r²SCAN predicts that LaPtH₅ in P2₁ has a net magnetization of 0.00 μB per atom.

r²SCAN predicts that TlSbTe2 in R-3m has a net magnetization of 0.00 μB per atom.

HSEsol predicts that Rb₂AuRhCl₆ in Fm3̄m has a net magnetization of 0.00 μB per atom.

r2SCAN+D4 predicts that half-Heusler LuPtBi in F4̄3m has a net magnetization of 0.00 μB per atom.

r2SCAN+rVV10 predicts that Cu₃BeI₅ in P1 has a net magnetization of 0.00 μB per atom.

r2SCAN+rVV10 predicts that PbTiBr₆ in R3̄ has a net magnetization of 0.00 μB per atom.

HSE predicts that AgMg₃AlS₅ in Cm has a net magnetization of 0.00 μB per atom.

r²SCAN predicts that Cd₃O₂Cl₂ in P2₁/c has a net magnetization of 0.00 μB per atom.

HSE gives BaZnOTe in P3m1 a net magnetization of 0.00 μB per atom.

HSE gives PbB26O40 in C2 a net magnetization of 0.00 μB per atom.

r2SCAN+U predicts that NiZrCl6 in Pnn2 has a net magnetization of 0.00 μB per atom.

r2SCAN+rVV10 gives potassium trifluoroberyllate (KBeF₃) in P2₁ a net magnetization of 0.00 μB per atom.

r²SCAN predicts that Gd₃WO₆Cl₃ in P6₃/m (remark: the magnetic order is undecided) has a net magnetization of 1.62 μB per atom.

r²SCAN gives Mn₂Co₄GaP in R3̄m a net magnetization of 1.25 μB per atom.

r2SCAN+U gives CaMnO3 in R-3c a net magnetization of 0.00 μB per atom.

r²SCAN predicts that YAgB₄S₈ in C2 has a net magnetization of 0.00 μB per atom.

r²SCAN predicts that C15 HfW₂ has a net magnetization of 0.00 μB per atom.

r2SCAN+U predicts that Mg₂(PO₄)F in I4₁/amd has a net magnetization of 0.00 μB per atom.

r²SCAN predicts that NbO2 in I41/a has a net magnetization of 0.00 μB per atom.

GGA-PBE predicts that PrLu3O6 in P21/m (remark: 4f moments left out) has a net magnetization of 0.00 μB per atom.

r2SCAN+rVV10 gives RbMgSb in P4/nmm a net magnetization of 0.00 μB per atom.

r2SCAN+rVV10 gives CsNbO3 in P4mm a net magnetization of 0.00 μB per atom.

rev-vdW-DF2 gives Hg₅Te₂I₂ in C2/m a net magnetization of 0.00 μB per atom.

r2SCAN+rVV10 predicts that AgTcCl6 in Pc has a net magnetization of 0.00 μB per atom.